Calculated properties

Crystal & Case & Method & Remark & Harmonic wavenumber [cm-1] & Harmonic wavenumber (⁶Li in place of ⁷Li at a nearby Li) [cm-1] \\
\hline
monoclinic Ga$_{2}$O$_{3}$ & (Li$_{Ga}$ + H$_{i}$) complex, charge +1, at a 4-fold site of Ga, Cs symmetry, local vibrational mode: the 2nd highest of 2 found about its light atoms, a bend or wag of H across its bond to O & r²SCAN & further local modes may be missing & 876 & 879 \\